First-principles data

Compound; Symmetry; Case; Theory; Remark; Deuterium isotopic shift Δν in the harmonic approximation (D substituted for the defect H) [1/cm]; Harmonic isotopic frequency ratio ω_H/ωD (D substituted for the H atom of the defect); Change in harmonic wavenumber when one silicon-28 atom 1.48 Å from the defect's hydrogen is replaced by silicon-30 [1/cm]
diamond cubic Si; Fd-3m; vacancy of Si next to interstitial H, charge -1, C3v symmetry, local vibrational mode: the highest of 2, mainly a stretch of Si-H; DFT (r2SCAN); the ground state's spin is unsure; -603.5; 1.391; -2.3